α-quartz SiO2 [P3_221, No. 154], N–Li complex (N_O–Li_i), charge +1, spin 1/2, about C1 symmetry
functional: PBEsol on HSE06 geometries
combined contribution of all lithium atoms to the net spin magnetisation: 0.00 electrons
combined contribution of all nitrogen atoms to the net spin magnetisation: 0.79 electrons
combined contribution of all oxygen atoms to the net spin magnetisation: 0.20 electrons
combined contribution of all silicon atoms to the net spin magnetisation: 0.01 electrons